Simulation summary

We ran r²SCAN+rVV10 on a free-standing (101) film of 6 cation layers cut from tetragonal (P42/nmc) ZrO2 (indexed on a 3.6 × 3.6 × 5.2 Å cell, bare, doped with 1 Zn for Zr and 1 O vacancy per 45 Å² cell, dopants in the second cation layer) (remark: this method missed its lab check; the doped film is only metastable with the dopants in the middle; includes a rearrangement of a face with the dopants in the middle) and found that its E_seg, energy with the dopant at the segregated site minus that with it at the film center is -1.097 eV per Zn.